First-principles data

V2Ni9Pd in P4/mmm was studied in r²SCAN, where its states at the Fermi level equals 0.50 per eV per atom.